formula, symmetry, case, method, remark, result
BiBaNa, P6̄2m, conduction electrons, r2SCAN + SOC, "The undoped crystal's own electrons and holes change the coefficient by 10 μV/K or more up to 10¹⁸ per cm³ at 900 K, and the second set's often at heavier doping and lower temperature too. Those values hang on the gap, and on giving electrons and holes the same relaxation time. r2SCAN usually makes a gap too narrow. HSE06 gives these bands a gap of 0.47 eV", peak τ-scaled power factor σS²/τ at 300 K under the constraint abs(S) ≥ 100 μV K⁻¹ 1.1 ×10¹⁰ W/(m K² s)
Li₃AlMo₂O₁₄As₂, P1̄, conduction electrons, r2SCAN + SOC, -, peak thermoelectric power factor per relaxation time at 300 K 8.1 ×10¹⁰ W/(m K² s); peak thermoelectric power factor per relaxation time at 600 K 10 ×10¹⁰ W/(m K² s); peak thermoelectric power factor per relaxation time at 900 K 9.2 ×10¹⁰ W/(m K² s)
SnSrBa₂O, Imma, positive charge carriers (holes), r2SCAN + SOC, "The undoped crystal's own electrons and holes change the coefficient by 10 μV/K or more up to 10¹⁹ per cm³ at 300 K, up to 10²⁰ at 600 K and up to 10²⁰ at 900 K, and the second set's often at heavier doping and lower temperature too. Those values, of which some even have their sign reversed, hang on the overlap, and on giving electrons and holes the same relaxation time. r2SCAN can close a real gap. HSE06 gives these bands no gap", peak τ-scaled power factor σS²/τ at 300 K under the constraint abs(S) ≥ 100 μV K⁻¹ 3.8 ×10¹⁰ W/(m K² s); peak τ-scaled power factor σS²/τ at 900 K under the constraint abs(S) ≥ 100 μV K⁻¹ 20 ×10¹⁰ W/(m K² s)
Y3AlO6, R-3, electrons, HSE06 + SOC, -, peak thermoelectric power factor per relaxation time at 300 K 27 ×10¹⁰ W/(m K² s); peak thermoelectric power factor per relaxation time at 600 K 42 ×10¹⁰ W/(m K² s); peak thermoelectric power factor per relaxation time at 900 K 47 ×10¹⁰ W/(m K² s)